Simulation summary

Q: What does HSE06 + one-dimensional multiphonon theory give for Li_Ga–Mg_Ga in wurtzite gallium mononitride (space group P63mc) (μ_tot(q = -2) = 1 μB, μ_tot(q = -3) = 0 μB) (remark: the pair isn't bound at some charges; from an extrapolated curve; other routes probably dominate; such values missed their lab check badly, and real capture can be far faster)?
A: The hole-capture cross section of the -3 charge state at 300 K, direct multiphonon process is 1.1e-19 cm², the hole-capture cross section of the -3 charge state at 150 K, direct multiphonon process is 6.6e-20 cm², the hole-capture cross section of the -3 charge state at 450 K, direct multiphonon process is 3.7e-19 cm², the hole capture coefficient C_p at 300 K by direct multiphonon capture, initial charge state -3 is 1.1e-12 cm³/s and the activation energy of the hole capture cross section near 300 K for charge state -3 is 0.05 eV.

Q: What does r2SCAN + one-dimensional multiphonon theory with HSE06 coupling give for Sb on Si's site next to interstitial Si in diamond cubic Si (space group Fd-3m) (net spin 1 μB at charge 0 and 0 μB at charge -1) (remark: it has rearranged away from the named sites; other routes probably dominate; such values missed their lab check badly, and real capture can be far faster)?
A: The σ_n(T = 300 K) for direct multiphonon capture of an electron at a defect of charge 0 is 2.1e-17 cm².

Q: What does DD-r2SCAN + one-dimensional multiphonon theory with HSE06 coupling give for F_O–Li_Zn in InGaZnO4 (indium gallium zinc oxide) (space group P2/m) (cation-ordered model, O sublattice site surrounded by 3 In + 1 Zn at 2.12 Å on average, spin moment 1 μB at charge +1 and 0 μB at charge 0, higher-energy local minimum at charge +1) (remark: other routes probably dominate; such values missed their lab check badly, and real capture can be far faster)?
A: The σ_n(T = 300 K) for direct multiphonon capture of an electron at a defect of charge +1 is 1.9e-24 cm².

Q: What does HSE06 + one-dimensional multiphonon theory give for Si_Hf–W_Hf in m-hafnium(IV) oxide (total magnetic moment 1 μB for q = +1 and 2 μB for q = 0, metastable configuration at q = +1) (remark: the carrier changes its orbital on the way; other routes probably dominate; such values missed their lab check badly, and real capture can be far faster)?
A: The σ_n(T = 300 K) for direct multiphonon capture of an electron at a defect of charge +1 is 1.1e-22 cm², the σ_n(T = 150 K) for direct multiphonon capture of an electron at a defect of charge +1 is 4.3e-23 cm², the σ_n(T = 450 K) for direct multiphonon capture of an electron at a defect of charge +1 is 4.7e-22 cm², the electron capture coefficient C_n at 300 K by direct multiphonon capture, initial charge state +1 is 1e-15 cm³/s and the E_σ for electron capture near 300 K, initial charge state q = +1 is 0.07 eV.

Q: What does HISS + one-dimensional multiphonon theory with HSE06 coupling give for Ga_In–V_In in bixbyite diindium trioxide (In sites: CN = 6 to O, d_avg = 2.19 Å, and CN = 6 to O, d_avg = 2.19 Å, M = 1 μB (q = 0), 0 μB (q = -1)) (remark: such values missed their lab check badly, and real capture can be far faster)?
A: The σ_n(T = 300 K) for direct multiphonon capture of an electron at a defect of charge 0 is 1.9e-17 cm².

Task: estimate the DD-r2SCAN + one-dimensional multiphonon theory with HSE06 coupling result for a C_i center in zinc blende carborundum (μ_tot(q = +2) = 0 μB, μ_tot(q = +1) = 1 μB) (remark: a lower electronic state was found; from an extrapolated curve; other routes probably dominate; such values missed their lab check badly, and real capture can be far faster).
Answer: σ_n(T = 300 K) for direct multiphonon capture of an electron at a defect of charge +2 3.4e-20 cm²

Task: estimate the r2SCAN + one-dimensional multiphonon theory with HSE06 coupling result for F on O's site next to a vacancy of Ga in β-Ga2O3 (space group C2/m) (on the Ga site with 4 O neighbours at a mean 1.84 Å and the O site with 3 Ga neighbours at a mean 1.91 Å, net spin 3 μB at charge +1 and 2 μB at charge 0, in a metastable form at charge 0) (remark: the spin is unsure; the host also self-traps holes; from an extrapolated curve; other routes probably dominate; such values missed their lab check badly, and real capture can be far faster).
Answer: hole-capture cross section of the 0 charge state at 300 K, direct multiphonon process 1.4e-19 cm²

Q: What does r2SCAN + one-dimensional multiphonon theory with HSE06 coupling give for vanadium on the B site in zinc blende boron nitride (μ_tot(q = 0) = 2 μB, μ_tot(q = -1) = 3 μB) (remark: such values missed their lab check badly, and real capture can be far faster)?
A: The σ_n(T = 300 K) for direct multiphonon capture of an electron at a defect of charge 0 is 8.6e-15 cm².

Q: What does DD-r2SCAN + one-dimensional multiphonon theory with HSE06 coupling give for a N_i center in alpha-aluminum(III) oxide (space group R-3c) (μ_tot(q = +3) = 0 μB, μ_tot(q = +2) = 1 μB) (remark: the same atoms are lower as another defect; the carrier changes its orbital on the way; the repulsion is overstated; depends on where the coupling is taken; such values missed their lab check badly, and real capture can be far faster)?
A: The hole-capture cross section of the +2 charge state at 300 K, direct multiphonon process is 1.1e-21 cm².

Task: estimate the r2SCAN + one-dimensional multiphonon theory with HSE06 coupling result for a F_O center in HfZrO4 (hafnium zirconate) (space group Pc) (1Hf+2Zr-coordinated O site (mean 2.11 Å), net spin polarization 0 μB in the +1 charge state and 1 μB in the 0 charge state, +1 state taken in its metastable configuration) (remark: from an extrapolated curve; such values missed their lab check badly, and real capture can be far faster).
Answer: σ_n(T = 300 K) for direct multiphonon capture of an electron at a defect of charge +1 3e-15 cm²

Q: What does HISS + one-dimensional multiphonon theory with HSE06 coupling give for Ge on Si's site next to P on Si's site in β-Si3N4 (space group P63/m) (net spin 1 μB at charge -2 and 0 μB at charge -3) (remark: it has rearranged away from the named sites; one charge is never the lowest (negative U); the pair isn't bound at some charges; the repulsion is overstated; such values missed their lab check badly, and real capture can be far faster)?
A: The σ_n(T = 300 K) for direct multiphonon capture of an electron at a defect of charge -2 is 1.3e-20 cm².